Computed values

F₄O₂Rb₂Te(110) (C2/m, no. 12), 20.7 Å thick
functional: r²SCAN+D4
VBM depth below vacuum: 5.94 eV

B₂GeIr₂ (I4/mmm, no. 139)
functional: r²SCAN
DOS within ~0.4 eV of EF: 0.347 states/eV per atom

Br₆K₂LaRb (R3, no. 146), neutral potassium self-interstitial, vs. pure elements, 40 atoms/cell
functional: GGA-PBEsol
defect formation enthalpy ΔHf: 0.13 eV

AgAlCu(010) (P2₁/m, no. 11), 11.0 Å thick
functional: GGA-PBEsol
remark: doubtful
E_vac − EF: 4.72 eV

AuGeLaSr (F4̄3m, no. 216)
functional: HISS+SOC
DOS within ~0.2 eV of EF: 0.137 states/eV per atom

CaLa2Cu4Si4 (Immm), neutral Cu-on-Si antisite (3-fold site), 33-atom cell
functional: N12
DOS within ~0.4 eV of EF: 0.482 states/eV per atom

Au5GaSn4 (P1), neutral Au vacancy (site 4 of 5), 30-atom cell, from the pure elements
functional: r²SCAN
defect formation enthalpy ΔHf: 0.53 eV

Zr3NiCu2Al3 (P-62m), (10-10) surface, 16.9 Å film
functional: r²SCAN
E_vac − EF: 3.33 eV

In₂S₃Sb₂Te₃ (Pm, no. 6)
functional: rev-vdW-DF2
DOS within ~0.2 eV of EF: 0.220 states/eV per atom

Ga₂SnY₅ (Fmmm, no. 69), neutral gallium-site vacancy, 32 atoms/cell
functional: GGA-PBEsol
remark: doubtful: it relaxed to a cell whose proportions differ from the given one's by over 8%
DOS within ~0.4 eV of EF: 1.117 states/eV per atom

G-phase Al₁₂Mn, gallium dopant on an aluminum site, sublattice concentration 1/24
functional: r²SCAN+SOC
DOS within ~0.4 eV of EF: 0.285 states/eV per atom

ordered In₀.₂₅Ga₀.₇₅Se (P6₃mc, no. 186), tellurium dopant on a selenium site (site 4 of 4), sublattice concentration 1/24
functional: r²SCAN+D3(BJ)
unit cell dimension a: 3.828 Å
unit cell dimension c: 32.77 Å
⟨d⟩ from the doped site to its 3 NNs: 2.642 Å
volume change per atom: 1.020 %

Ir₃RhV₆ (Amm2, no. 38)
functional: MACE-MPA-0 (machine-learned potential)
transverse elastic wave velocity in the polycrystal: 2.390 km s⁻¹
Debye temperature from elastic constants: 335.7 K

Al₂Co₃NiPtTi₃ (Cm, no. 8)
functional: GGA-PBEsol
magnetization M: 0.08 μB/atom

ScHfZnIn (P4mm), (110) surface, 6.7 Å film
functional: r²SCAN
specific surface energy: 1.38 J/m²

Au₄RuSc₅ (P4/mmm, no. 123), lutetium dopant on a scandium site (site 1 of 3), dopant: Lu, 20%
functional: WC
DOS within ~0.4 eV of EF: 0.669 states/eV per atom